Task: estimate the scalar-relativistic ωB97M-V result for a free pair of neutral fluorine and neon atoms (lowest state found, E(AB) − E(A) − E(B)) (remark: not checked against measurements).
Answer: interaction energy (0.07 Å apart) 11654.9 eV, interaction energy (0.1 Å apart) 6915.8 eV, interaction energy (0.125 Å apart) 4848.6 eV, interaction energy (0.15 Å apart) 3571.3 eV, interaction energy (0.2 Å apart) 2156.8 eV and interaction energy (0.25 Å apart) 1413.4 eV

Q: What does RPBE ΔSCF on r²SCAN+rVV10 geometries give for a Si atom (bonded to 2 N and 2 C) of intact adsorbed SiMe2(NMe2)2 on bare CoSi2(111), ending in a Si-Co-Si trilayer (coverage 0.91 per nm²) (remark: its lab check passed, but had no case like this; the hole is probably overscreened in this small cell)?
A: The core-level Si 2p3/2 binding energy (from the Fermi level, calibrated to one measured line) is 102.36 eV and the core-level Si 2p3/2 binding-energy shift (relative to the substrate's own line) is 2.86 eV.

Task: estimate the r²SCAN ΔSCF on r²SCAN+rVV10 geometries result for an O atom (in C2H5O3Zn; bonded to C and O) of the adsorbed product of the step O-ZnEt* + O3 → O-Zn(OOOEt)* (earlier: ZnEt2 binds at O-H and loses Et as C2H6) on hydroxylated (0001) slab of wurtzite ZnO (bridging OH: 5.6 nm⁻²) (surface concentration Γ = 0.92 nm⁻²) (remark: its lab check passed, but had no case like this; the slab has an unscreened polarization field; the product may have lower forms; less sure, as electrons probably drifted into a level that the hole pulls down).
Answer: final-state (screening) part of the O 1s shift (relative to the substrate's own line) 0.96 eV

Q: What does r2SCAN give for Al segregated at the Σ5 (210)[001] symmetric tilt grain boundary in fcc Cu (0.86 nm² per solute atom) (remark: this method missed its lab check)?
A: The segregation energy from a substitutional site in bulk Cu (negative if bound) (most stable site) is -0.16 eV.

Q: What does r2SCAN give for an O atom (bonded to 2 In and 1 Ga; 3.06 Å from the defect) at an O vacancy holding one H (charge -1; as H on metal; the missing O was bonded to 2 In, 1 Ga and 1 Zn; nearest metals In at 1.9 Å, Ga at 1.9 Å, Zn at 2.0 Å, In at 2.7 Å and Ga at 3.6 Å) in a-InGaZnO₄ obtained at a quenching rate of 270 K ps⁻¹ (remark: such values missed their lab check; a learned potential made the glass; it may ionize in a larger cell; metals trap two of the electrons, and in HSE06 such forms are almost never as stable as charge +1)?
A: The quadrupole coupling C_Q of ¹⁷O is 5.76 MHz and the field-gradient asymmetry η is 0.31.

Task: estimate the r2SCAN result for Hf₀.₅Zr₀.₅O₂ in the polar orthorhombic Pca2_1 structure with Ga replacing 6.25% and Sc replacing 6.25% of the cations, charge-balanced by vacancies on 3.12% of the O sites (zero stress, single Hf₁₄Zr₁₄Ga₂Sc₂O₆₂ SQS, homogeneous polarization switching via the tetragonal phase) (remark: not checked against measurements; a more distorted form of the stress-free polar phase is lower; includes an atom's hop to another site).
Answer: switching barrier 40.8 meV per formula unit, energy of the reversed state relative to the start, with the dopants left in place 31.3 meV per formula unit and spontaneous polarization (half the charge switched along c) 42.1 μC/cm²

Task: estimate the HSE06-D3(BJ)//r²SCAN+rVV10 with a CCSD(T) cluster correction result for the etch step (*O)3Si(CH3) + HCl(g) → (*O)3SiCl + CH4(g) (HCl replacing CH3) on α-cristobalite SiO2(101) with 4.9 Si-CH3 per nm² (1.63 nm² surface cell) (remark: not checked against measurements).
Answer: adsorption energy before reaction (negative if bound) -0.29 eV, reaction energy (from the separated reactants to the separated products) -1.08 eV, reaction energy (from the separated reactants to the adsorbed products, before desorption) -1.17 eV and desorption energy of the gaseous product 0.09 eV

Task: estimate the PBEsol ΔSCF on r²SCAN+rVV10 geometries result for an O atom (in CH2O; bonded to C, and to Al of the surface) of reacted HCHO (turned into CH3O2 (with OH from the slab, on Al)) on amorphous Al2O3 with 7.2 OH per nm² (coverage 0.90 per nm²) (remark: one small patch, and a learned potential made the glass; the surface is metastable, as it has a lower form; other products may be lower).
Answer: core-level O 1s binding energy (from the vacuum level of the adsorbate-free surface, calibrated to one measured line) 536.38 eV and core-level O 1s binding-energy shift (relative to the substrate's own line) 0.34 eV

Q: What does r2SCAN give for vacancy-trapped oxygen in hexagonal titanium (P6₃/mmc, hexagonal) (O coordination: 5 Ti, incl. E_f(vacancy), O source: O₂ gas) (remark: not checked against measurements; a site further from the vacancy may bind it more)?
A: The solution energy (without zero-point energy) is -3.70 eV and the solution energy (with zero-point energy) is -3.67 eV.

Task: estimate the PBEsol ΔSCF on r²SCAN+rVV10 geometries result for a C atom (in C4H12NSi; bonded to 3 H and N; one of 2 alike) of the adsorbed product of the step SiMe2(NMe2)2 → SiMe2(NMe2)* + NMe2* on clean (100) surface of TiN (surface concentration Γ = 0.86 nm⁻²) (remark: its lab check passed, but had no case like this; the product may have lower forms; the hole is probably overscreened in this small cell).
Answer: core-level C 1s binding energy (from the Fermi level, calibrated to one measured line) 286.29 eV

Task: estimate the RPBE-D3//r²SCAN+rVV10 result for HF on β-Si₃N₄(0001) with surface coverages of 6.0 NH₂/nm² and 6.0 NH/nm² (coverage 0.67 × 10¹⁴ cm⁻², molecular state) (remark: not checked against measurements).
Answer: adsorption energy (negative if bound) -0.76 eV

Q: What does HSE06 give for a Ta_Hf center in ferroelectric orthorhombic hafnium oxide (remark: a further charge may be stable; this method missed its lab check)?
A: The highest stable charge is 1 e and the lowest stable charge is -5 e.

Q: What does r²SCAN with HSE06 band edges give for Cl on N's site in YAl3N4 (Cm) (an ordered alloy, on the 2a site with 4 Al neighbours at a mean 2.02 Å) (remark: a lower state may be missing; a further charge may be stable)?
A: The highest stable charge is 2 e and the lowest stable charge is 1 e.

Q: What does RPBE + transition-state theory with r²SCAN vibrations give for trigonal Ni₂Al₃ (P3̄m1, trigonal) (Ni excess of 0.2 at.%) (remark: the same calculation in r2SCAN missed its lab check on diffusion in compounds; leaves out a mechanism that could be faster; a lower path may exist)?
A: The Arrhenius activation energy at 300 °C of the net-transport (not tracer) diffusivity of whole formula units (along c) is 3.38 eV, the log10 of the net-transport (not tracer) diffusivity of whole formula units in cm²/s at 100 °C (along c) is -46.4, the log10 of the net-transport (not tracer) diffusivity of whole formula units in cm²/s at 300 °C (along c) is -29.7 and the log10 of the net-transport (not tracer) diffusivity of whole formula units in cm²/s at 400 °C (along c) is -25.4.

Q: What does r²SCAN+rVV10 give for the reaction OH* + BuSH → SBu* + H2O (BuSH = butanethiol) on Mo native oxide, modeled as a-MoO₃ with 4.1 OH/nm² (1.46 nm² supercell) (remark: one patch of a glass that a learned potential made)?
A: The length of the new Mo-S bond in the product is 2.34 Å.

Task: estimate the PBE0-D3(BJ)//ωB97X-D3(BJ) result for the gas-phase ion-pair formation e⁻ + C5Me5H → C9H13⁺ (SMILES CC1=C(C)C(C)=C(C)[CH]1) + CH3⁻ + e⁻ (parent molecule: pentamethylcyclopentadiene) (remark: not checked against measurements; a ground state's spin is unsure).
Answer: thermochemical threshold energy at 0 K 9.84 eV